Task: estimate the revPBE result for Cr2O3 (R-3c) (remark: the highest polar mode's).
Answer: zone-centre transverse optical phonon frequency 567 1/cm

As measured, EuSe (Fm-3m) has a zone-centre TO phonon of 127.8 cm⁻¹ (cubic, 300 K, IR measurement).
Task: estimate the PBE0 result for rock-salt EuSe (Fm-3m).
Answer: zone-centre transverse optical phonon frequency 120 1/cm

Measurements on LiCl (Fm-3m) find a zone-centre TO phonon of 191 cm⁻¹ (infrared reflectivity oscillator fit).
Q: What does PBE+D3 give for B1 LiCl?
A: The zone-centre transverse optical phonon frequency is 213 1/cm.

Q: What does PBE give for Cl4 O1 W1 (I4) (remark: the highest polar mode's)?
A: The zone-centre transverse optical phonon frequency is 814 1/cm.

Task: estimate the r2SCAN+rVV10 result for corundum-type Mg4Ta2O9 (remark: the highest polar mode's).
Answer: zone-centre transverse optical phonon frequency 770 1/cm

Task: estimate the r2SCAN+rVV10 result for Ba3V2O8 (R-3m) (remark: the highest polar mode's).
Answer: zone-centre transverse optical phonon frequency 875 1/cm

Experimentally, CsI (Pm-3m) has a zone-centre TO phonon of 62 cm⁻¹ (infrared reflectivity oscillator fit).
Q: What does vdW-DF3-opt2 give for CsCl-type CsI?
A: The zone-centre transverse optical phonon frequency is 65.1 1/cm.

Experiment gives Sn (Fd-3m) a zone-centre TO phonon of 202 cm⁻¹ (diamond, zone-centre optical mode, TO and LO degenerate) and a zone-centre LO phonon of 197 cm⁻¹ (α, 300 K).
Task: estimate the rVV10 result for α-Sn.
Answer: zone-centre transverse optical phonon frequency 170 1/cm and longitudinal optical phonon frequency at the Γ point 170 1/cm

Q: What does r2SCAN+rVV10 give for kyawthuite (BiSbO4) (remark: the highest polar mode's)?
A: The zone-centre transverse optical phonon frequency is 706 1/cm.

Q: What does r2SCAN+D4 give for K4Nb6O17 (Pna21) (remark: the highest polar mode's)?
A: The zone-centre transverse optical phonon frequency is 923 1/cm.

Experimentally, SiC (F-43m) has a zone-centre TO phonon of 796.2 cm⁻¹ (3C, single crystal, 298 K, zero-pressure value of fit to pressure-dependent data, Raman scattering).
Task: estimate the rev-vdW-DF2 result for 3C-SiC (F-43m).
Answer: zone-centre transverse optical phonon frequency 779 1/cm

In the lab, InSb (F-43m) shows a zone-centre TO phonon of 185 cm⁻¹ (zincblende, k = 0).
Task: estimate the revPBE+D3 result for zinc-blende InSb (F-43m).
Answer: zone-centre transverse optical phonon frequency 177 1/cm

In the lab, Se1 Zn1 (F-43m) shows a zone-centre TO phonon of 205 cm⁻¹ (single crystal, 298 K, approximate, undoped, Raman spectroscopy).
Task: estimate the vdW-DF3-opt2 result for Se1 Zn1.
Answer: zone-centre transverse optical phonon frequency 202 1/cm

Q: What does PBE give for 1T-PtS2 (remark: it relaxed far from the starting structure; the highest polar mode's)?
A: The zone-centre transverse optical phonon frequency is 317 1/cm.

Task: estimate the r2SCAN+D4 result for O4 W1 Zn1 (P2/c) (remark: the highest polar mode's).
Answer: zone-centre transverse optical phonon frequency 864 1/cm

In the lab, KF (Fm-3m) shows a zone-centre TO phonon of 191 cm⁻¹ (table mostly at 300 K).
Task: estimate the LAK result for rock-salt KF.
Answer: zone-centre transverse optical phonon frequency 216 1/cm